Formula; Symmetry; System; Method; Result
ordered TiIn0.8Ga0.2(110) slab; P4/mmm; 8.3 Å thick film; GGA-PBEsol; density of states within about 0.2 eV of the Fermi level 1.177 states/eV per atom
Pt-In compound Pt3In2; P63/mmc; point defect Na_In (site 2 of 3), 1 out of 16; r²SCAN; "lattice constant a 5.602 Å; lattice constant c 13.90 Å; mean distance from the doped site to its 6 nearest neighbours 2.816 Å; change in volume per atom 0.151 %"
Zn3Se2Te; I-4m2; -; HSE; volume 25 Å³ per atom
HfTiGe4; Amm2; (010) surface, 3.7 Å film; AM05; density of states within about 0.2 eV of the Fermi level 0.889 states/eV per atom